Computed values

We ran a mean-field microkinetic model on rev-vdW-DF2 (worse than guessing on published processes) on Rh(111) surface under thermal ALD of Rh with [RhCl(PF3)2]2 and Si2H6 supplied in turn (doses: 10 Pa for 2 s then 100 Pa for 10 s, with 5 s purges) (remark: this model missed its lab check; some by-products' volatility is assumed; by-products leave only because the model's crowding weakens their binding; self-limited growth, with solid Rh2P favoured) and found that its net growth per cycle of rhodium at a deposition temperature of 300 °C is 27 atoms/nm².